Relaxed structures from a DFT study of Nb on Si's site at the 90° Shockley partial in Si (Fd-3m)

They can include metastable forms and reference structures, such as a clean host or a free molecule. Learned potentials proposed many of the starting structures, and made any amorphous part.

The defect in the dipole's cell (NbSi575, charge -1), relaxed in r2SCAN:
576
Lattice="18.8602 -18.9094 0.0129 21.0645 18.9094 -0.0214 0 0 15.3992" pbc="T T T"
Si 19.622 -16.155 0.011
Si 21.812 -15.346 0.016
Si 21.732 -12.987 0.011
Si 17.251 -12.241 0.01
Si 23.919 -12.149 0.01
Si 10.54 -9.885 0.014
Si 17.246 -9.869 0.009
Si 23.912 -9.803 0.007
Si 19.476 -9.068 0.009
Si 19.522 -6.705 0.011
Si 8.263 -5.882 0.008
Si 15.072 -5.909 0.005
Si 21.753 -5.905 0.009
Si 28.388 -5.885 0.018
Si 34.866 -3.722 0.033
Si 15.174 -3.54 0.005
Si 21.865 -3.548 0.012
Si 28.484 -3.531 0.022
Si 3.681 -2.751 0.016
Si 17.45 -2.765 0.007
Si 24.097 -2.741 0.01
Si 17.739 -0.414 0.015
Si 24.321 -0.388 0.01
Si 1.066 0.391 0.019
Si 19.978 0.391 0
Si 20.25 2.741 0.009
Si 26.935 2.741 0.011
Si 7.331 2.798 0.001
Si 13.736 2.893 0.018
Si 22.494 3.546 0.011
Si 29.239 3.47 0.046
Si 15.947 3.598 0.008
Si 16.013 5.933 0.008
Si 22.609 5.904 0.006
Si 29.318 5.853 0.024
Si 31.58 6.616 0
Si 18.226 6.696 0.004
Si 24.85 6.69 0.009
Si 18.257 9.04 0.005
Si 24.888 9.055 0.002
Si 13.854 9.826 0.013
Si 20.461 9.844 -0.002
Si 27.124 9.837 0.009
Si 20.432 12.198 -0.004
Si 27.104 12.212 -0.002
Si 16.067 12.878 0.016
Si 22.637 12.997 -0.007
Si 22.54 15.355 -0.012
Si 18.122 16.132 -0.015
Si 30.708 -2.782 0.119
Si 3.336 -0.393 0.076
Si 7.624 0.433 0.071
Si 13.857 12.161 0.055
Si 13.345 0.609 0.265
Si 31.357 -0.522 0.597
Si 11.129 0.619 1.257
Si 11.725 -3.429 1.806
Si 33.437 -0.578 1.819
Si 10.568 2.871 1.76
Si 16.282 -16.175 1.918
Si 18.488 -15.363 1.932
Si 18.403 -13.004 1.93
Si 25.019 -12.95 1.921
Si 13.879 -12.284 1.93
Si 20.613 -12.204 1.932
Si 13.887 -9.886 1.925
Si 20.596 -9.847 1.93
Si 27.194 -9.804 1.905
Si 16.127 -9.079 1.936
Si 29.412 -9.078 1.922
Si 9.429 -9.046 1.939
Si 22.807 -9.039 1.933
Si 29.425 -6.756 1.929
Si 16.17 -6.7 1.94
Si 22.85 -6.688 1.931
Si 9.438 -6.64 1.928
Si 18.419 -5.916 1.938
Si 25.068 -5.897 1.923
Si 11.691 -5.831 1.867
Si 18.527 -3.552 1.944
Si 4.836 -3.526 1.944
Si 25.173 -3.546 1.923
Si 33.812 -2.887 1.944
Si 20.779 -2.757 1.937
Si 27.394 -2.766 1.94
Si 14.064 -2.707 1.91
Si 21.003 -0.401 1.947
Si 27.599 -0.408 1.886
Si 23.245 0.409 1.929
Si 37.64 0.37 1.852
Si 16.959 2.747 1.938
Si 4.063 2.766 1.93
Si 23.582 2.755 1.941
Si 32.714 3.326 1.902
Si 19.185 3.536 1.938
Si 6.215 3.615 1.903
Si 12.703 3.731 1.921
Si 32.707 5.755 1.91
Si 19.295 5.89 1.931
Si 25.962 5.898 1.938
Si 12.729 6.04 1.929
Si 14.946 6.735 1.93
Si 21.516 6.696 1.931
Si 8.338 6.78 1.861
Si 28.257 9.045 1.938
Si 14.959 9.063 1.937
Si 21.557 9.055 1.927
Si 17.169 9.814 1.938
Si 23.779 9.853 1.926
Si 17.151 12.146 1.949
Si 23.759 12.217 1.922
Si 19.325 12.985 1.922
Si 25.982 13.018 1.922
Si 19.226 15.337 1.912
Si 21.404 16.147 1.91
Si 21.037 18.5 1.896
Si 31.616 -5.986 2.001
Si 7.06 -2.701 1.955
Si 14.527 -0.377 2.012
Si 4.468 0.419 1.997
Si 16.747 0.392 1.966
Si 30.352 2.645 1.986
Si 25.861 3.531 1.952
Si 28.226 6.652 1.962
Si 31.638 -3.656 2.06
Si 6.783 -0.334 2.105
Si 29.832 0.323 2.183
Si 11.229 -0.34 3.466
Si 9.456 3.69 3.695
Si 26.092 -9.059 3.838
Si 12.777 -9.045 3.843
Si 26.108 -6.73 3.849
Si 12.797 -6.642 3.823
Si 28.323 -6.024 3.848
Si 24.102 -2.751 3.849
Si 10.664 -2.65 3.754
Si 24.31 -0.396 3.84
Si 36.646 -0.416 3.813
Si 34.385 0.342 3.758
Si 1.069 0.4 3.828
Si 26.535 0.376 3.801
Si 33.986 2.69 3.823
Si 13.675 2.783 3.829
Si 36.203 3.522 3.827
Si 9.443 6.016 3.764
Si 31.605 6.616 3.843
Si 11.637 6.78 3.85
Si 20.426 12.191 3.846
Si 27.147 12.267 3.844
Si 22.628 12.992 3.844
Si 22.527 15.349 3.836
Si 18.139 16.14 3.845
Si 19.623 -16.149 3.86
Si 21.812 -15.344 3.866
Si 15.059 -13.022 3.852
Si 21.722 -12.992 3.859
Si 17.282 -12.22 3.858
Si 23.916 -12.19 3.856
Si 10.547 -9.884 3.856
Si 17.264 -9.855 3.857
Si 23.892 -9.846 3.855
Si 19.49 -9.062 3.857
Si 19.533 -6.702 3.857
Si 15.06 -5.88 3.864
Si 21.76 -5.902 3.856
Si 8.327 -5.801 3.862
Si 28.36 -3.715 3.852
Si 34.858 -3.633 3.878
Si 15.135 -3.502 3.872
Si 21.872 -3.547 3.854
Si 8.313 -3.385 3.853
Si 3.659 -2.756 3.859
Si 17.43 -2.752 3.873
Si 3.312 -0.399 3.859
Si 17.708 -0.4 3.938
Si 13.427 0.424 3.905
Si 19.971 0.392 3.902
Si 20.255 2.742 3.865
Si 26.973 2.71 3.878
Si 7.282 2.9 3.857
Si 29.313 3.419 3.947
Si 15.893 3.546 3.857
Si 22.498 3.549 3.864
Si 29.347 5.821 3.898
Si 15.988 5.897 3.855
Si 22.616 5.911 3.856
Si 18.208 6.668 3.857
Si 24.857 6.706 3.856
Si 18.248 9.013 3.856
Si 11.642 9.1 3.855
Si 24.905 9.077 3.85
Si 13.863 9.817 3.866
Si 20.449 9.835 3.851
Si 27.144 9.879 3.851
Si 13.86 12.14 3.887
Si 16.046 12.938 3.864
Si 30.502 -2.868 3.983
Si 7.69 0.609 4.124
Si 29.944 -0.61 4.42
Si 9.896 0.611 5.124
Si 27.751 -0.592 5.53
Si 10.433 2.856 5.628
Si 11.715 -3.439 5.74
Si 33.485 -0.43 5.726
Si 37.738 0.4 5.733
Si 8.348 6.755 5.715
Si 16.291 -16.158 5.787
Si 18.497 -15.359 5.793
Si 18.407 -13 5.789
Si 25.012 -12.939 5.797
Si 13.939 -12.217 5.781
Si 20.616 -12.207 5.789
Si 20.591 -9.85 5.787
Si 13.917 -9.84 5.769
Si 27.195 -9.82 5.76
Si 9.433 -9.053 5.784
Si 16.154 -9.055 5.782
Si 22.8 -9.053 5.781
Si 29.402 -9.055 5.791
Si 16.191 -6.687 5.78
Si 22.834 -6.705 5.784
Si 29.412 -6.732 5.796
Si 9.439 -6.65 5.783
Si 31.622 -6.005 5.818
Si 18.439 -5.909 5.784
Si 25.046 -5.928 5.777
Si 11.687 -5.838 5.763
Si 18.551 -3.551 5.785
Si 25.122 -3.59 5.781
Si 4.819 -3.537 5.778
Si 27.335 -2.875 5.762
Si 20.807 -2.753 5.787
Si 33.738 -2.801 5.769
Si 7.029 -2.701 5.77
Si 14.024 -2.702 5.821
Si 21.079 -0.404 5.803
Si 4.29 0.409 5.822
Si 23.321 0.404 5.792
Si 16.941 2.743 5.788
Si 30.634 2.681 5.847
Si 4.057 2.775 5.783
Si 23.594 2.756 5.785
Si 19.176 3.526 5.785
Si 25.864 3.536 5.781
Si 32.86 3.503 5.777
Si 6.218 3.634 5.801
Si 12.646 3.588 5.756
Si 12.694 5.935 5.763
Si 19.292 5.881 5.78
Si 25.965 5.903 5.778
Si 32.781 5.874 5.77
Si 14.912 6.688 5.778
Si 21.512 6.691 5.778
Si 28.221 6.678 5.787
Si 14.943 9.025 5.785
Si 21.556 9.051 5.774
Si 28.255 9.061 5.775
Si 17.154 9.799 5.774
Si 23.777 9.848 5.773
Si 17.143 12.138 5.769
Si 23.755 12.211 5.767
Si 19.322 12.981 5.77
Si 25.973 13.01 5.766
Si 19.243 15.337 5.765
Si 21.422 16.149 5.768
Si 21.125 18.513 5.76
Si 31.609 -3.684 5.857
Si 6.508 -0.368 5.882
Si 16.582 0.4 5.86
Si 14.26 -0.338 5.954
Si 31.287 0.371 6.029
Si 9.804 -0.371 7.31
Si 10.412 -2.68 7.596
Si 26.819 0.346 7.57
Si 34.522 0.362 7.644
Si 9.452 3.683 7.588
Si 9.433 6.007 7.643
Si 19.618 -16.152 7.728
Si 21.809 -15.348 7.725
Si 15.063 -13.01 7.717
Si 21.727 -12.99 7.718
Si 17.285 -12.21 7.719
Si 23.913 -12.156 7.715
Si 10.552 -9.871 7.714
Si 17.265 -9.843 7.715
Si 23.901 -9.813 7.711
Si 12.789 -9.06 7.698
Si 19.492 -9.053 7.715
Si 26.109 -9.027 7.688
Si 12.822 -6.673 7.675
Si 19.536 -6.692 7.716
Si 26.144 -6.686 7.703
Si 8.264 -5.881 7.706
Si 15.079 -5.902 7.707
Si 21.768 -5.896 7.715
Si 28.357 -5.919 7.721
Si 28.416 -3.575 7.723
Si 34.846 -3.649 7.66
Si 8.188 -3.506 7.697
Si 15.18 -3.535 7.708
Si 21.886 -3.537 7.718
Si 17.458 -2.762 7.711
Si 3.684 -2.748 7.722
Si 24.127 -2.741 7.713
Si 17.751 -0.412 7.722
Si 24.489 -0.399 7.659
Si 36.731 -0.414 7.673
Si 19.997 0.388 7.713
Si 20.254 2.739 7.709
Si 27.022 2.712 7.664
Si 34.004 2.695 7.714
Si 7.327 2.797 7.702
Si 13.731 2.893 7.717
Si 22.498 3.543 7.706
Si 29.324 3.465 7.694
Si 36.214 3.533 7.71
Si 15.941 3.6 7.709
Si 16.009 5.934 7.706
Si 22.611 5.903 7.702
Si 29.354 5.854 7.693
Si 31.611 6.636 7.697
Si 18.224 6.692 7.7
Si 24.851 6.69 7.7
Si 11.637 6.753 7.685
Si 18.259 9.032 7.695
Si 11.642 9.078 7.693
Si 24.89 9.056 7.698
Si 13.859 9.811 7.709
Si 20.459 9.846 7.698
Si 27.123 9.847 7.698
Si 13.853 12.138 7.723
Si 20.435 12.201 7.694
Si 27.103 12.219 7.693
Si 16.045 12.925 7.677
Si 22.638 13.002 7.695
Si 22.545 15.36 7.696
Si 18.13 16.132 7.679
Si 30.634 -2.869 7.813
Si 3.335 -0.391 7.796
Si 1.064 0.395 7.761
Si 7.617 0.432 7.77
Si 13.337 0.609 7.966
Si 31.214 -0.62 8.167
Si 11.123 0.618 8.958
Si 33.332 -0.606 9.393
Si 11.724 -3.428 9.506
Si 10.566 2.871 9.46
Si 18.402 -13.005 9.646
Si 25.019 -12.948 9.626
Si 13.887 -12.272 9.642
Si 20.613 -12.203 9.642
Si 13.892 -9.877 9.632
Si 20.6 -9.844 9.638
Si 27.192 -9.801 9.611
Si 16.132 -9.072 9.642
Si 29.405 -9.066 9.632
Si 9.431 -9.043 9.638
Si 22.812 -9.033 9.639
Si 16.177 -6.694 9.644
Si 22.86 -6.681 9.64
Si 29.416 -6.74 9.643
Si 9.439 -6.638 9.628
Si 18.427 -5.911 9.642
Si 25.081 -5.885 9.634
Si 11.692 -5.829 9.569
Si 4.837 -3.528 9.649
Si 18.541 -3.546 9.647
Si 25.195 -3.532 9.644
Si 33.8 -2.897 9.591
Si 20.799 -2.751 9.641
Si 14.063 -2.707 9.61
Si 21.081 -0.401 9.632
Si 27.69 -0.397 9.627
Si 23.367 0.393 9.597
Si 16.959 2.749 9.636
Si 23.611 2.747 9.617
Si 4.065 2.767 9.637
Si 32.732 3.36 9.644
Si 19.186 3.537 9.634
Si 25.89 3.511 9.601
Si 6.216 3.617 9.608
Si 12.7 3.731 9.622
Si 32.716 5.78 9.625
Si 19.295 5.891 9.628
Si 25.974 5.886 9.611
Si 12.728 6.039 9.63
Si 14.945 6.733 9.632
Si 21.516 6.695 9.626
Si 28.229 6.664 9.623
Si 8.337 6.783 9.565
Si 14.959 9.059 9.636
Si 21.558 9.054 9.623
Si 28.258 9.053 9.618
Si 17.168 9.814 9.615
Si 23.78 9.852 9.622
Si 17.149 12.147 9.598
Si 23.76 12.215 9.621
Si 19.324 12.984 9.616
Si 25.982 13.016 9.622
Si 19.223 15.336 9.611
Si 21.402 16.147 9.617
Si 16.278 -16.181 9.664
Si 18.485 -15.364 9.655
Si 31.628 -6.04 9.68
Si 31.653 -3.729 9.718
Si 7.061 -2.702 9.657
Si 27.421 -2.747 9.66
Si 14.525 -0.376 9.709
Si 4.473 0.42 9.709
Si 16.744 0.395 9.662
Si 37.623 0.362 9.68
Si 30.378 2.714 9.671
Si 21.028 18.499 9.651
Si 6.787 -0.335 9.809
Si 29.916 0.4 9.752
Si 11.229 -0.341 11.165
Si 9.459 3.691 11.397
Si 12.771 -9.046 11.547
Si 26.117 -9.016 11.544
Si 12.796 -6.643 11.525
Si 34.875 -3.704 11.511
Si 10.663 -2.65 11.454
Si 36.392 -0.452 11.537
Si 13.677 2.782 11.527
Si 22.511 3.543 11.543
Si 22.621 5.906 11.546
Si 9.445 6.017 11.465
Si 31.589 6.622 11.547
Si 24.865 6.694 11.539
Si 18.245 9.022 11.545
Si 24.907 9.068 11.541
Si 20.45 9.833 11.548
Si 27.146 9.87 11.545
Si 20.422 12.188 11.543
Si 27.148 12.26 11.542
Si 16.066 12.889 11.529
Si 22.625 12.987 11.543
Si 22.521 15.343 11.54
Si 18.127 16.145 11.535
Si 19.63 -16.151 11.573
Si 21.818 -15.337 11.572
Si 15.013 -13.084 11.565
Si 21.732 -12.983 11.565
Si 17.245 -12.254 11.566
Si 23.927 -12.171 11.56
Si 10.544 -9.882 11.56
Si 17.248 -9.879 11.562
Si 23.913 -9.82 11.56
Si 19.479 -9.073 11.562
Si 19.533 -6.708 11.561
Si 26.156 -6.673 11.561
Si 15.058 -5.88 11.565
Si 21.764 -5.899 11.562
Si 28.374 -5.912 11.569
Si 8.326 -5.804 11.562
Si 28.457 -3.568 11.594
Si 15.135 -3.501 11.571
Si 21.887 -3.542 11.563
Si 8.314 -3.387 11.554
Si 3.655 -2.761 11.563
Si 17.43 -2.75 11.569
Si 30.661 -2.784 11.628
Si 24.124 -2.735 11.563
Si 3.318 -0.402 11.572
Si 17.721 -0.4 11.621
Si 24.386 -0.385 11.558
Si 1.078 0.398 11.555
Si 13.427 0.423 11.602
Si 19.992 0.391 11.572
Si 26.638 0.405 11.559
Si 33.875 2.529 11.572
Si 20.264 2.742 11.555
Si 26.956 2.749 11.56
Si 7.286 2.899 11.558
Si 36.11 3.44 11.552
Si 15.895 3.548 11.557
Si 29.252 3.497 11.601
Si 15.99 5.899 11.556
Si 29.323 5.871 11.569
Si 18.208 6.675 11.551
Si 11.638 6.779 11.551
Si 11.642 9.101 11.555
Si 13.864 9.807 11.571
Si 13.874 12.128 11.577
Si 30.804 -0.42 11.704
Si 33.905 0.094 11.658
Si 7.699 0.609 11.824
Si 9.902 0.611 12.825
Si 10.438 2.856 13.328
Si 11.714 -3.439 13.439
Si 37.632 0.342 13.402
Si 8.359 6.772 13.414
Si 21.064 18.501 13.445
Si 16.26 -16.204 13.482
Si 18.469 -15.378 13.489
Si 18.394 -13.017 13.488
Si 25.025 -12.928 13.496
Si 13.868 -12.286 13.481
Si 20.607 -12.209 13.488
Si 13.885 -9.889 13.468
Si 20.595 -9.849 13.486
Si 27.215 -9.797 13.459
Si 9.427 -9.054 13.486
Si 16.125 -9.085 13.481
Si 22.808 -9.037 13.481
Si 29.424 -9.025 13.488
Si 9.436 -6.651 13.484
Si 16.175 -6.708 13.478
Si 22.856 -6.683 13.486
Si 29.45 -6.688 13.496
Si 31.679 -5.977 13.521
Si 18.424 -5.922 13.482
Si 25.075 -5.88 13.483
Si 11.684 -5.838 13.463
Si 18.54 -3.559 13.48
Si 4.82 -3.546 13.477
Si 25.183 -3.529 13.493
Si 33.956 -2.878 13.469
Si 20.793 -2.757 13.481
Si 7.03 -2.705 13.469
Si 14.023 -2.701 13.519
Si 27.409 -2.745 13.506
Si 21.061 -0.404 13.485
Si 27.683 -0.404 13.503
Si 4.311 0.413 13.52
Si 16.587 0.4 13.547
Si 23.295 0.409 13.47
Si 30.351 2.642 13.526
Si 16.947 2.743 13.484
Si 4.071 2.78 13.482
Si 23.58 2.76 13.481
Si 32.695 3.357 13.482
Si 19.183 3.53 13.477
Si 25.844 3.548 13.482
Si 6.228 3.642 13.5
Si 12.651 3.585 13.455
Si 32.693 5.772 13.474
Si 12.699 5.931 13.461
Si 19.293 5.888 13.476
Si 25.954 5.91 13.477
Si 14.914 6.689 13.482
Si 21.518 6.687 13.473
Si 28.211 6.679 13.492
Si 14.945 9.028 13.493
Si 21.557 9.047 13.471
Si 28.249 9.059 13.478
Si 17.157 9.796 13.474
Si 23.78 9.839 13.469
Si 17.143 12.133 13.47
Si 23.754 12.203 13.465
Si 19.32 12.977 13.469
Si 25.974 13 13.466
Si 19.22 15.33 13.462
Si 21.403 16.144 13.464
Si 31.689 -3.638 13.563
Nb 32.358 -0.958 13.627
Si 6.521 -0.37 13.581
Si 14.264 -0.338 13.647
Si 29.909 0.311 13.718
Si 9.809 -0.371 15.01
Si 34.235 0.158 15.157
Si 10.413 -2.681 15.295
Si 36.557 -0.435 15.314
Si 9.456 3.683 15.286
Si 9.437 6.008 15.34
Si 15.024 -13.065 15.403
Si 12.776 -9.073 15.394
Si 26.122 -9.009 15.383
Si 12.815 -6.683 15.372
Si 26.169 -6.664 15.398
Si 8.189 -3.508 15.397
Si 26.558 0.4 15.376
Si 33.924 2.547 15.366
Si 36.136 3.465 15.382
Si 11.642 6.749 15.379
Si 11.647 9.074 15.385
